When the reaction N-H* + Si2Cl6 → N-SiCl3* + SiHCl3 (first ligand exchange; SiCl3 = trichlorosilyl) on β-Si3N4(0001) bearing 6.0 NH2 groups and 6.0 NH groups per nm² (1.50 nm² surface cell) is calculated with rev-vdW-DF2//r²SCAN+rVV10 (remark: r2SCAN+rVV10 missed its lab check on barriers; a higher saddle may lie on the way), the transition-state energy (relative to the separated reactants) is 0.51 eV and the reverse barrier (from the adsorbed products) is 1.99 eV. We ran ωB97M-V//r²SCAN+rVV10 on the reaction O-H* + InMe3 → O-InMe2* + CH4 (InMe3 = trimethylindium) at a full inhibitor layer of (dimethylamino)trimethylsilane (bound by SiMe3(NMe2) + H* → SiC3H9* + C2H7N; 2.8 per nm²) on amorphous SiO2 film surface with an areal OH density of 4.1/nm² (1.45 nm² supercell) (remark: not checked against measurements; one patch of a glass that a learned potential made; the slab has a lower form) and found that its transition-state energy (relative to the separated reactants) is 0.68 eV, its activation barrier (from the adsorbed state) is 1.39 eV, its shift of the transition-state energy by the inhibitor (inhibited less uninhibited surface, each at its best site) is 1.09 eV, its reaction energy (from the separated reactants to the adsorbed products) is -0.92 eV and its reaction energy (from the separated reactants to the separated products) is -1.15 eV. When the reaction [C2H3O2]* + Ta(NMe2)5 → NMe2* + [C2H3O2]Ta(NMe2)4* (Ta(NMe2)5 = pentakis(dimethylamido)tantalum) at a full inhibitor layer of acetic acid (bound by AcOH → C2H3O2* + ½ H2; 7.4 per nm²), less one molecule per cell, on W (110), bare (1.48 nm² supercell) is calculated with optB88-vdW//r²SCAN+rVV10 (remark: not checked against measurements; from a constrained structure, not a true saddle), the transition-state energy (relative to the separated reactants) is 7.38 eV and the activation barrier (from the adsorbed state) is 8.18 eV. We ran r²SCAN+rVV10 on the reaction HfCl4 → HfCl3* + Cl* at a full inhibitor layer of (dimethylamino)dimethyl(octyl)silane (bound by SiMe2(nOct)(NMe2) → SiC12H28N* + ½ H2; 1.3 per nm²) on Cu (111), bare (1.48 nm² supercell) (remark: not checked against measurements; the inhibitors move aside, over an unknown barrier; the top may be a constrained point on the way into the layer) and found that its transition-state energy (relative to the separated reactants) is 0.14 eV and its shift of the transition-state energy by the inhibitor (inhibited less uninhibited surface, each at its best site) is 1.25 eV. When the reaction O-H* + Mo(NtBu)2(NMe2)2 → O-Mo(NtBu)2(NMe2)* + HNMe2 (Mo(NtBu)2(NMe2)2 = bis(tert-butylimido)bis(dimethylamido)molybdenum) at a full inhibitor layer of (dimethylamino)trimethylsilane (bound by SiMe3(NMe2) + H* → SiC3H9* + C2H7N; 2.7 per nm²), less one molecule per cell, on amorphous Al2O3 film surface with an areal OH density of 7.2/nm² (1.11 nm² supercell) is calculated with rev-vdW-DF2//r²SCAN+rVV10 (remark: not checked against measurements; from a constrained structure, not a true saddle; one patch of a glass that a learned potential made; the slab has a lower form; the true top may be higher), the transition-state energy (relative to the separated reactants) is 0.04 eV and the shift of the transition-state energy by the inhibitor (inhibited less uninhibited surface, each at its best site) is 0.93 eV. When the reaction HfCp(NMe2)3 → Hf(C5H5)(NMe2)2* + NMe2* (HfCp(NMe2)3 = (cyclopentadienyl)tris(dimethylamido)hafnium) at a full inhibitor layer of diethyl sulfide (bound by Et2S → C2H5S* + C2H5*; 2.5 per nm²) on Ru (0001), bare (1.57 nm² supercell) is calculated with rev-vdW-DF2//r²SCAN+rVV10 (remark: not checked against measurements; from a constrained structure, not a true saddle; the inhibitors move aside, over an unknown barrier), the transition-state energy (relative to the separated reactants) is 1.73 eV, the activation barrier (from the adsorbed state) is 2.50 eV and the shift of the transition-state energy by the inhibitor (inhibited less uninhibited surface, each at its best site) is 3.50 eV. We ran PBE0-D3(BJ) on r²SCAN+rVV10 geometries on the reaction Hf-O + NH3 → Hf-NH2 + H-O of one molecule with one Hf-O bond in HfO2 in the amorphous state (a single bond of length 3.55 Å selected for low TS energy, target Hf bound to 6 O, departing O bound to 3 Hf at 85°, 95° and 126° from the bond) (remark: barely checked against measurements; a learned potential made the glass; other bonds change too; probably about 0.2 eV too low, to judge by coupled cluster on molecules; the search is unsure in glasses with a metal; the attacked bond doesn't fully break; counted from a lower form of the glass) and found that its transition-state energy (relative to the free gas and the empty glass) is 0.64 eV.